DFT results

In at the Ru(0001)/TiN(111) coincidence interface with Ti-terminated TiN, one solute atom per 1.01 nm², matched at 16:13 surface cells, rotated by 13.9°, TiN strained by 0.3% and 0.3% / r²SCAN (remark: not checked against measurements; an idealized interface, with no sites tried inside the TiN; the conductor would break within itself first) / free-surface segregation energy of a solute from a substitutional site in bulk Ru to the Ru fracture surface (negative if bound) -2.46 eV
Sb solute at the (101̄2)[12̄10] symmetrical tilt grain boundary in hcp Ru, one solute atom per 0.69 nm² / r²SCAN (remark: not checked against measurements) / ΔE_seg,FS from substitutional bulk Ru, solute in as-cleaved position, negative if bound -1.48 eV
Mn-doped coincidence interface between Ru(0001) and Ti(0001), one solute atom per 1.01 nm², matched at 16:13 surface cells, rotated by 13.9°, Ti strained by 2.2% and 2.2% / r²SCAN (remark: not checked against measurements; an idealized interface, with no sites tried inside the Ti; the conductor would break within itself first) / solute energy on the Ti cleavage surface minus that on a substitutional site in bulk Ru (negative means segregation) 0.41 eV